Calculated properties

formula, symmetry, system, theory, remark, result
Ti4NbN4, I4/m, "V_Nb⁰ defect, 36-atom supercell, referenced to the pure elements", HSE06 hybrid DFT, doubtful: it includes the strain energy of another functional's geometry, defect formation enthalpy ΔH_f 1.8 eV
Ca2AlO4, I4/mmm, "neutral Al vacancy, 35-atom cell", HSE12s, -, density of states within about 0.4 eV of the Fermi energy 0.507 states/eV per atom
ordered Ga2Si0.5Ge0.5Se, I-4, -, r2SCAN meta-GGA, -, electron effective mass 0.07 m₀
LaRu2GeN, Cmcm, "(100) surface, 5.9 Å thick layer", rev-vdW-DF2, -, density of states within about 0.2 eV of the Fermi energy 0.738 states/eV per atom